Formula  Space group  Case  Method  Electron affinity χ [eV]
RhBr<sub>3</sub> (rhodium bromide)  C2/m  atomically thin sheet, 3-layer  LDA  4.85
Li4CaSb2  R-3m  (11-20) surface, 9.3 Å film  r²SCAN+rVV10  2.76